formula	space group	system	theory	remark	result
Ru	Fm-3m	in shear on (001) along [100], other stresses relaxed	RPBE	past the first instability in r2SCAN	true shear stress (at 24.5% shear strain) 31.5 GPa
bare TiO2(110) in the rutile structure	-	ordered monolayer of the thiol C12H23F3S (R-SH → RS* + H*, R = 12,12,12-trifluorododecyl, H* on a surface anion), 2.61 molecules per nm², 1 per cell	rev-vdW-DF2	this kind of calculation missed its lab check; sensitive to the slab's thickness; such tilts were far too large	tilt of the tails from the surface normal 62 degrees
CaO	Fm-3m	in tension along [110], other stresses relaxed	DFT (r2SCAN)	-	Young's modulus (at small strain) 197 GPa
gas-phase abstraction from SiH2I2 by NH2 to form SiHI2 and NH3	-	-	PW6B95-D3(BJ)//ωB97X-D3(BJ)	-	reaction enthalpy at 298 K -90.2 kJ/mol
wurtzite AlN	P63mc	B on Al's site next to Mg on Al's site, charge 0, Cs symmetry, local vibrational mode: the 2nd highest of 3	PBEsol at r2SCAN's lattice	may lie within the host's longitudinal optical band	harmonic wavenumber 939 cm-1
Tb:HfO2 in the non-polar Pbcn phase, with Tb on 6.25% of cation sites and compensating V_O on 1.56% of O sites	-	stress-free, one quasi-random Hf30Tb2O63 cell	DFT (r2SCAN)	not checked against measurements	shortest edge of the pseudocubic cell 4.950 Å; middle edge of the pseudocubic cell 5.232 Å; longest edge of the pseudocubic cell 5.709 Å
bare monoclinic HfO2(-111)	-	Si atom (in Cl3Si; bonded to 3 Cl, and to O of the surface) of the adsorbed product of the step SiCl4 → SiCl3* + Cl*, coverage 0.76 per nm²	r2SCAN+rVV10	the product may have lower forms	shortest bond length Si-Cl 2.02 Å; longest bond length Si-Cl 2.09 Å; bond length Si-O (to the surface) 1.60 Å; height above the adsorbate-free surface's top heavy atom 1.6 Å
In-Ga-Zn oxide (amorphous, 1:3:6 metal atomic ratio)	-	O atom (bonded to 2 Ga and 1 Zn; 3.21 Å from the defect) at an O vacancy with one H 3.7 Å away (charge -1; as H on metal; the missing O was bonded to 1 Ga and 3 Zn; the metals nearest to the vacant site are Ga at 1.3 Å, Ga at 1.7 Å, Zn at 2.3 Å, Zn at 3.3 Å and Zn at 3.4 Å)	LAK on r2SCAN geometries	such values missed their lab check; a learned potential made the glass; metals trap two of the electrons, and in HSE06 such forms are almost never as stable as charge +1	quadrupole coupling C_Q of ¹⁷O 4.16 MHz
Al(CH3)ClI* → Al(CH3)Cl* + I* on the Al-terminated D0₂₃ ZrAl3(110) surface	-	-	r2SCAN+rVV10//rev-vdW-DF2	this method puts whole depositions too far uphill	reaction energy (each species adsorbed separately) -0.19 eV
ditantalum nitride	P-31m, No. 162	Zn in solid solution, rich limits set by the pure elements or spontaneous vacancies, ignoring other compounds	PBEsol on r2SCAN geometries	not checked against measurements	equilibrium activation energy of diffusion as an interstitial, from its most stable site (Ta-rich) 4.53 eV; equilibrium activation energy of diffusion as an interstitial, from its most stable site (N-rich) 6.12 eV
ZB indium phosphide	-	In-on-P antisite, net spin 2 μB at charge +2 and 3 μB at charge +1	hybrid DFT (HSE06)	the spin is unsure; such values missed their lab check	emission width at 0 K (electron capture at charge +2) 0.21 eV
the aqueous cleavage of the Sn-N bond of Sn(OH)3-NHSn(OH)3 (a cluster model of the oxidised surface of a nitride of Sn) by OH⁻	-	3 further explicit waters, etchant at 1 mol/L, hydrolysis	LC-ωPBE-D3(BJ)/SMD//B3LYP-D4	this method missed its lab check; includes the metal's uptake of water; the metal may hold too few waters; forms with a further bridge, which can be much lower, were left out	Gibbs energy of the reactant complex relative to the separated reactants (25 °C) -146.9 kJ/mol; Gibbs energy of the transition state relative to the separated reactants (Sn-N breaks, 25 °C) -81.5 kJ/mol; Gibbs energy of the product complex relative to the separated reactants (25 °C) -149.1 kJ/mol
amorphous In-Ga oxide (In:Ga = 1:2)	-	Ga atom (with a share of the trapped electrons; neighbours O at 1.87, 1.99, 2.02 and 2.02 Å; nearest metal In at 2.96 Å; 1.79 Å from the defect) at an O vacancy (charge 0; the missing O was bonded to 3 In and 1 Ga; nearest metals Ga at 1.8 Å, In at 2.0 Å, In at 2.0 Å, In at 2.8 Å and In at 3.6 Å)	HSE06 ΔSCF on r2SCAN geometries	not checked against measurements; a learned potential made the glass	core-level Ga 2p binding-energy shift (relative to its element's mean in the defect-free film) -0.04 eV
cobalt aluminide	Pm-3m, No. 221	V_Al–P complex, P next to 8 Co and 6 Al	RPBE on rescaled r2SCAN geometries	not checked against measurements; run without spin, though r2SCAN would give the crystal moments; the small cell strains the interstitial, raising its energy	binding energy of interstitial P to the vacancy (positive if they attract, without zero-point energy) 7.10 eV; binding energy of interstitial P to the vacancy (positive if they attract, with zero-point energy from r2SCAN) 7.14 eV
CH3Cl on Rh(100)	-	-	r2SCAN+rVV10//rev-vdW-DF2	the same calculation in rev-vdW-DF2 missed its lab check	adsorption energy (negative if bound) -0.81 eV; formation energy (against CH4(g), HCl(g) and H2(g)) 0.14 eV
initially bare (110) surface of rutile GeO2 after exchanging 5.6 oxygen atoms per square nanometer for 2 bromine atoms apiece	-	1.07 nm² cell	RPBE//r2SCAN+rVV10	a rebuilt layer, which a real surface needn't reach; sensitive to the slab's thickness	shift of the vacuum level from the unmodified surface (against the potential deep in the slab) -0.81 eV
Ag	Fm-3m	Nb on Ag's site next to a vacancy of Ag, in the lowest form on its migration path	DFT (r2SCAN)	a rival form or path lies close; the same calculation in PBEsol missed its lab check	isotropic principal value of the elastic dipole (positive if it expands the crystal) -1.9 eV
amorphous oxide of Ga and Zn in the atomic ratio 2:1	-	Ga atom (bonded to 4 O; 3.65 Å from the defect) at an O vacancy (charge +2; the missing O was bonded to 2 Ga and 2 Zn; nearest metals Ga at 2.1 Å, Ga at 2.3 Å, Zn at 2.4 Å, Zn at 2.7 Å and Ga at 3.6 Å)	HSE06 on r2SCAN geometries	such values missed their lab check; a learned potential made the glass	quadrupole coupling C_Q of ⁷¹Ga 15.3 MHz
Ti(N(CH3)2)4 adsorbed on Si-terminated C54-TiSi2(111) precovered with 5.5 I per nm²	-	1.82 nm² cell	r2SCAN+rVV10//rev-vdW-DF2	the same calculation in rev-vdW-DF2 missed its lab check on clean surfaces; the clean surface was searched harder than the layer; it binds differently on the clean surface	change in adsorption energy from the clean surface (positive if weaker) 1.14 eV
bilayer of α-In2Se3-type In2S3 (fourfold side down) on α-In2Se3-type In2S3 (fourfold side up) sliding from AcBbA BcCaB to AcBbA CaAbC stacking	-	at +2% biaxial strain, sites lettered from the bottom, anions in capitals	DFT (LDA)	not checked against measurements; a layer's own planes slip at some shifts, so it may keep its form only by symmetry	lattice constant (fixed at the lone layer's with this strain) 3.901 Å; change in the electrostatic potential step (vacuum above minus below) -64.8 mV; switchable 2D polarization (half the magnitude of the change in the vertical dipole per area) 0.287 pC/m; peak interlayer shear stress 428 MPa
clean RuO2(110) surface	-	ordered monolayer of the amine C4H11N (R-NH2 → RNH2*, R = butyl), 3.4 molecules per nm², 2 per cell	r2SCAN+rVV10 on rev-vdW-DF2 geometries	this kind of calculation missed its lab check; r2SCAN+rVV10's magnetism here may be an artefact; such changes were mostly too negative; without spin, though the layer may be magnetic	change in work function on coating -1.95 eV
bare bixbyite In2O3(111)	-	N atom (bonded to 2 C and Hf; one of 2 alike) of intact adsorbed Hf(NMe2)4, coverage 0.56 per nm²	PBEsol ΔSCF on r2SCAN+rVV10 geometries	not checked against measurements	core-level N 1s binding-energy shift (relative to N bonded to 2 C and Hf in gaseous Hf(NMe2)4) -0.02 eV
fluorinated monoclinic HfO2(-111) surface at a F coverage of 18.3 nm⁻²	-	reaction Hf* + CO(g) → Hf(CO)* at a top Hf atom (originally bonded to 6 F; already out on the surface, 6.3 Å from its lattice site), in a rebuilt form of the surface, 1.31 nm² cell	ωB97M-V//r2SCAN+rVV10	not checked against measurements; a state may be metastable; the surface has many rebuilt forms, and lower ones may exist; the surface is metastable, as it has a lower form	reaction energy of the ligand's uptake -0.57 eV
amorphous Si3N4 with 4.3 F and 4.3 NH per nm²	-	etch step (*N)SiF3 + Cl(g) → *N• + SiClF3(g) (Cl• breaking the last Si-N back bond, from the Si side; once the site has reacted with 2 HF), at a site where one Si atom starts bonded to F at 1.57, F at 1.58, F at 1.58, N at 1.67 Å, 1.16 nm² cell	HSE06-D3(BJ)//r2SCAN+rVV10	this method missed its lab check on barriers; a higher saddle may lie on the way; its edge-sharing tetrahedra may be unusually reactive; one patch of a glass that a learned potential made; one site of one small amorphous model; semilocal DFT tends to lower or remove radicals' barriers; the surface is metastable, as it has a lower form	activation barrier (from the adsorbed state) 1.21 eV; overall barrier (largest rise from any state to a later one, desorption included) 1.67 eV
amorphous In-Zn oxide (In:Zn = 2:1)	-	O atom (bonded to 3 In; 2.93 Å from the defect) at interstitial H (charge -1; as a hydroxyl; nearest metals Zn at 2.1 Å, Zn at 2.4 Å, In at 2.7 Å, In at 2.8 Å and In at 2.9 Å)	HSE06 on r2SCAN geometries	such values missed their lab check; a learned potential made the glass; it may ionize in a larger cell; metals trap two of the electrons, and in HSE06 such forms are almost never as stable as charge +1	quadrupole coupling C_Q of ¹⁷O -2.01 MHz
the reaction Mo(CH2CHCH2)Cp(CO)2* → Mo(CH2CCH2)Cp(CO)2* + H* on Mo(321) precovered with 10.8 O per nm²	-	1.67 nm² cell	harmonic transition-state theory on RPBE//rev-vdW-DF2	may be too fast, as any rise to the separated fragments isn't counted	log10 of the reaction probability per collision from the gas (300 °C, if the layer doesn't block it) -23.5
short-circuited metal-ferroelectric-metal capacitor of P4mm PbZr0.5Ti0.5O3(001) with SrO-terminated SrVO3(001) as the metal	-	17 cation planes thick, ending in (Zr,Ti)O2, ordered alloy, cubic perovskite SrVO3 strained to fit the film, abrupt single-domain model	r2SCAN+rVV10	this method missed its lab check; sensitive to spin; carriers spilled into the film in r2SCAN+rVV10, so barriers and fields reflect a pinned band edge, not the interface; includes any change in the interface's bonding	change in the electron barrier on polarization switching (pointing away from the electrode minus toward it) 1.98 eV; effective screening length 0.135 Å
hydroxylated α-phase Al2O3(0001) at 15.3 bridging OH per nm²	-	reaction O-H* + SiH3Cl → O-SiH3* + HCl (first ligand exchange), 1.37 nm² cell	r2SCAN+rVV10	this method missed its lab check on barriers	activation barrier (from the adsorbed state) 0.70 eV; transition-state energy (relative to the separated reactants) 0.25 eV; overall barrier (largest rise from any state to a later one, desorption included) 0.73 eV
gas-phase metathesis reaction Co(C5H7O2)2 + SiH2I2 ⟶ Co(C5H7O2)I + SiH2IOC(CH3)(CHC(CH3)(O))	-	acac: acetylacetonate	ωB97X-D3(BJ)	-	Co-O distance (reacting bond in the first reactant) 1.95 Å; Co-O Mayer bond order (reacting bond in the first reactant) 0.97; Hirshfeld charge on the Co in the first reactant 0.43 e; Si-I distance (reacting bond in the second reactant) 2.41 Å; Si-I Mayer bond order (reacting bond in the second reactant) 1.18; Hirshfeld charge on the Si in the second reactant 0.24 e
Sb replacing Si at the CoSi2(111)/w-AlN(000-1) coincidence interface (Si-terminated CoSi2, N-terminated AlN)	-	substituting for Si 1.0 Å from the interface plane, one solute atom per 1.10 nm², matched at 9:13 surface cells, rotated by 13.9°, AlN strained by 0.7% and 0.7%	DFT (r2SCAN)	not checked against measurements; an idealized interface, with no sites tried inside the AlN	segregation energy from a substitutional site in bulk CoSi2 (negative if bound) -0.20 eV
uncovered (110) face of tantalum	-	surface Ta atom (bonded to H and 10 Ta, and to C and Al of the adsorbate; 0.1 Å above the adsorbate-free surface's top heavy atom) beside reacted AlMe2Cl (split into C2H5Al (on Ta), H (on Ta) and Cl (on Ta)), coverage 0.81 per nm²	PBEsol ΔSCF on r2SCAN+rVV10 geometries	its lab check passed, but had no case like this; other products may be lower	core-level Ta 4f7/2 binding energy (from the Fermi level, calibrated to one measured line) 22.12 eV; core-level Ta 4f7/2 binding-energy shift (relative to the substrate's own line) 0.55 eV
the gas-phase protolysis SiH(CH3)(OCH3)2 + CH3OH → SiH(OCH3)3 + CH4	-	-	ωB97X-D3(BJ)	-	reaction entropy at 298 K and 1 bar -23.4 J/(mol K); zero-point contribution to the reaction enthalpy -1.2 kJ/mol